Computed values

At the r2SCAN level, CaAu3BiF2 in P4mm, #99 shows a mass per unit volume of 11.53 g cm⁻³, a formation energy ΔE_cp relative to the most competing phases of 81 meV per atom, an atomisation energy per atom of 4.08 eV/atom and a density of states at the Fermi level of 0.19 per eV per atom.
According to r2SCAN, Na2PtZrO5 in Pnma, #62 has a mass per unit volume of 5.37 g cm⁻³ and an atomisation energy per atom of 5.08 eV/atom.
According to r²SCAN+rVV10, P3O7 in Cc, #9 has a modulus of rigidity of 23 GPa and a Young's modulus (Y) of 59 GPa.
According to r2SCAN, NaZnBi6 in R3m, #160 has a net spin moment of 0.00 Bohr magnetons per atom.
At the r2SCAN level, CaMgCoSnS4 in Pm, #6 shows a cell volume per atom of 22.4 Å³ per atom.
According to r2SCAN, CaIr5Si3 in Pnma, #62 has a ΔE_f of -0.78 eV/atom.
According to r²SCAN+U+rVV10, Cr3Si4O12 in P-1, #2 has a cell volume per atom of 11.7 Å³ per atom.
According to r2SCAN, In2WO3 in P21/c, #14 has a ΔE_f of -1.54 eV/atom.
At the the RPA on a reaction (on r²SCAN's orbitals) level, tin tetrafluoride in I4/mmm, #139 (reaction: cathode_Li) shows a RPA average voltage vs. Li down to 1.5 V of 3.15 V.
According to r2SCAN, GaAl3O6 in R32, #155 has a net spin moment of 0.00 Bohr magnetons per atom.
Experimentally, MnTe (zincblende, F-43m) has a band gap of 3.2 eV (film). At the r2SCAN level, MnTe in F-43m shows a calculated lowest direct bandgap of 2.02 eV.
At the r2SCAN level, Si8B12P in P-1, #2 (spin-unpolarized) shows a mass per unit volume of 2.43 g cm⁻³ and an atomisation energy per atom of 5.53 eV/atom.